First-principles data

formula	case	functional	remark	result
6-atom Co nanocluster on the (101) face of α-cristobalite SiO2 carrying 2.4 Me3SiO groups/nm² and 2.4 OH groups/nm²	lowest form found, unreacted with the surface	HSE06+D3(BJ)//r2SCAN+rVV10	the same calculation in r2SCAN+rVV10 missed its lab check; may include a change of the surface itself; an atom lies within the surface; includes the cost of raising sunken adatoms to the surface; rests on an intact structure that is metastable against reacting with the surface	−E_form per atom of the adsorbed cluster, relative to isolated adatoms (positive = stable) 1.14 eV
a 3-atom In cluster on Pt(111)	lowest form found, unreacted with the surface	PBEsol	the same calculation in r2SCAN+rVV10 missed its lab check	−E_form per atom of the adsorbed cluster, relative to isolated adatoms (positive = stable) -0.08 eV; energy to remove one atom from the cluster as an isolated adatom -0.13 eV; binding energy per atom relative to free atoms (positive = bound) 3.97 eV
Sb 2-mer on clean Ge(100) reconstructed p(2×2) with buckled dimers	lowest form found, unreacted with the surface	rev-vdW-DF2	the same calculation in r2SCAN+rVV10 missed its lab check; may include a change of the surface itself; the intact adatom is only metastable; a cluster changed between flat and heaped in this method	−E_form per atom of the adsorbed cluster, relative to isolated adatoms (positive = stable) 0.38 eV; energy to remove one atom from the cluster as an isolated adatom 0.75 eV
supported 2-atom Nb cluster on bare NiSi(010) (Pnma, shortest axis along b)	lowest form found, including any reaction with the surface	RPBE	the same calculation in r2SCAN+rVV10 missed its lab check; may include a change of the surface itself; it reacts with the surface, and a lower structure may well be missing; the thin slab distorts; the surface is metastable, as it has a lower form	−E_form per atom of the adsorbed cluster, relative to isolated adatoms (positive = stable) -0.01 eV
indium cluster (n = 5) on a bare InP(110) substrate	lowest form found, unreacted with the surface	r2SCAN+rVV10	this method missed its lab check; the flat form isn't level	−E_form per atom of the adsorbed cluster, relative to isolated adatoms (positive = stable) 0.35 eV; energy to remove one atom from the cluster as an isolated adatom 0.56 eV; binding energy per atom relative to free atoms (positive = bound) 2.47 eV; ΔE of fission into supported clusters of size 3 and 2 0.78 eV
4-atom Mg nanocluster on the Si(100)-(2×1) surface whose dimer atoms are each terminated by one H	lowest form found, unreacted with the surface	PBEsol	the same calculation in r2SCAN+rVV10 missed its lab check; the intact adatom is only metastable; rests on an intact structure that is metastable against reacting with the surface	−E_form per atom of the adsorbed cluster, relative to isolated adatoms (positive = stable) 0.31 eV; energy to remove one atom from the cluster as an isolated adatom 0.55 eV
adsorbed Ni5 cluster on otherwise adsorbate-free wurtzite ZnO(10-10)	lowest form found, unreacted with the surface	PBEsol	the same calculation in r2SCAN+rVV10 missed its lab check; the intact adatom is only metastable	−E_form per atom of the adsorbed cluster, relative to isolated adatoms (positive = stable) 1.02 eV; energy to remove one atom from the cluster as an isolated adatom 1.65 eV
a 2-atom Mg cluster on Ru(0001), with a quarter layer of O in hcp hollows (2×2)	lowest form found, unreacted with the surface	r2SCAN+rVV10	this method missed its lab check; rests on an intact structure that is metastable against reacting with the surface; the slab's magnetism may be an artefact	−E_form per atom of the adsorbed cluster, relative to isolated adatoms (positive = stable) 0.06 eV; energy to remove one atom from the cluster as an isolated adatom 0.12 eV; formation energy per metal atom (reference: bulk metal) -0.76 eV; binding energy per atom relative to free atoms (positive = bound) 2.57 eV